Simulation summary

G0W0 from r²SCAN predicts that Sc2TiO5 (#36) has a calculated difference between the direct and fundamental G0W0 band gaps without excitonic effects of 0.04 eV.
r²SCAN predicts that a (10-11)-oriented benitoite-type BaTiSi3O9 surface (remark: perhaps lowered by a distortion) has a specific surface energy of 1.33 J/m^2.